## amorphous InGaZnO4 with 6.9 OH per nm², band of the bend of OH bonded to In and Zn (the higher in wavenumber of 2 such; one mode per cell) at the reacting site before the step O-H* + O-SiH2(NEt2)* → (O)2SiH2* + HNEt2 (earlier: SiH2(NEt2)2 binds at O-H and loses NEt2 as HNEt2), 1.2 nm² cell
DFT-PBEsol results
remark: not checked against measurements; one small patch, and a learned potential made the glass
infrared intensity (per cell, field normal to the surface): 0.0 km/mol

## m-HfO2, defect pair of interstitial Cu and substitutional Ca on the Hf site (Cu_i–Ca_Hf), in its lowest form at each charge
DFT-r2SCAN results
remark: not checked against measurements
transition level above valence band (+1/0): 0.77 eV
pressure coefficient of the transition level's height above the valence band (+1/0): 2 meV/GPa
pressure coefficient of the transition level's depth below the conduction band (+1/0): 4 meV/GPa

## a-InGaZnO (In:Ga:Zn = 3:2:1), O atom (bonded to 3 In; 3.79 Å from the defect) at an O vacancy (charge 0; the missing O was bonded to 3 In and 1 Ga; nearest metals Ga at 1.6 Å, In at 2.0 Å, In at 2.6 Å, In at 2.6 Å and In at 3.6 Å)
DFT-r2SCAN results
remark: not checked against measurements; a learned potential made the glass; with the core hole its sign may differ
initial-state O 1s binding-energy shift (relative to its element's mean in the defect-free film): -0.10 eV
initial-state O 1s binding-energy shift (relative to the same atom without the defect): -0.02 eV

## gas-phase dissociation GeH3(hmds) → GeH2(hmds) + H, hmds: bis(trimethylsilyl)amido
PBE0-D3(BJ)//ωB97X-D3(BJ) results
remark: not checked against measurements
bond dissociation energy at 0 K: 3.32 eV

## Al4Sb3As (space group P-43m), substitutional Sc on the Al site (Sc_Al), an ordered alloy
DFT-HSE06 results
only stable charge: 0.00 e

## monoclinic Ga2O3, defect pair of substitutional Sn on the Ga site and substitutional C on the O site (Sn_Ga–C_O), charge 0, spin 1/2, on the Ga site with 6 O at a mean 2.00 Å and the O site with 3 Ga at a mean 1.87 Å, about Cs symmetry, nucleus: Sn with 1 C at 2.01 Å and 5 O at 2.05 to 2.18 Å, part of the defect, 2.01 Å from the atom with the most spin
DFT-HSE06 results
remark: this charge is never the stable one; the isotropic part lacks core polarization
principal ¹¹⁹Sn hyperfine value (smallest in size): 655 MHz
principal ¹¹⁹Sn hyperfine value (middle in size): 712 MHz
principal ¹¹⁹Sn hyperfine value (largest in size): 726 MHz

## α-quartz SiO2(0001) with 9.7 geminal silanols per nm², one impact of a neutral 50 eV Ar atom, incident along the normal, aimed at a point 0.1 Å from the highest Si atom, on a line that passes 1.36 Å from O at the top and 1.42 Å from O 0.2 Å below the top, slab at 0 K, at the moment of the greatest force on the projectile
r2SCAN molecular dynamics results
remark: the total energy wasn't well conserved; one trajectory, not a mean
kinetic energy of the projectile: 9.45 eV

## a 3-atom Zn cluster on bare cubic TaN(100), distorted, unreacted with the surface
r2SCAN+rVV10 results
remark: this method missed its lab check; the slab's magnetism may be an artefact; a soft, vacancy-free slab, unlike the real crystal
energy of the heaped or upright form less the flat-lying form: 0.70 eV

## Nb interstitial in a-Ti35Al15N50, relaxed from the largest voids, mean over sites
RPBE on r2SCAN geometries results
remark: not checked against measurements; a learned potential made the glass; an estimate, as the glass settled further at some sites
solution energy (against bulk Nb): 0.52 eV

## bixbyite In2O3 (space group Ia-3), C on O's site next to Ga on In's site, charge +2, C1 symmetry
PBEsol at r2SCAN's lattice results
mean distance from C to 2 O neighbours (for the defect's C): 1.276 Å

## H-terminated Si0.5Ge0.5(100)-(2×1) with one H per dimer atom, etch step (*GeH)(*Si)2Si(OH) + H2O(g) + H2O(g) → (*Si)2Si(OH)2 + *GeH2 + H2O(g) (H2O breaking the Si-Ge dimer bond, with a second H2O as the proton's relay), at the Si that starts bonded to O at 1.66, Si at 2.35, Si at 2.36 and Ge at 2.47 Å, whose 2.47 Å bond breaks, 1.22 nm² cell
RPBE//r2SCAN+rVV10 results
remark: not checked against measurements; one random arrangement of the alloy
co-adsorption energy of both molecules before reaction (negative if bound): -0.36 eV
reaction energy (from the separated reactants to the separated products): -0.34 eV
reaction energy (from the separated reactants to the adsorbed products, before desorption): -0.31 eV
desorption energy of the gaseous product: -0.03 eV

## gas-phase ligand exchange Rh(Me-amd)(CO)2 + AlCl3 → RhCl(CO)2 + Al(Me-amd)Cl2, Me-amd: N,N'-dimethylacetamidinate
transition-state theory with Eckart tunneling on PBE0-D3(BJ)//ωB97X-D3(BJ) results
remark: not checked against measurements; in ωB97M-V at 300 °C it's limited by collisions, so only an upper bound; overstated, as the saddle lies below the reactants; the pair may be trapped as a complex
log10 of the rate constant in cm³ molecule⁻¹ s⁻¹ (100 °C, high-pressure limit): -9.6
log10 of the rate constant in cm³ molecule⁻¹ s⁻¹ (200 °C, high-pressure limit): -9.6
log10 of the rate constant in cm³ molecule⁻¹ s⁻¹ (300 °C, high-pressure limit): -9.5
log10 of the rate constant in cm³ molecule⁻¹ s⁻¹ (400 °C, high-pressure limit): -9.5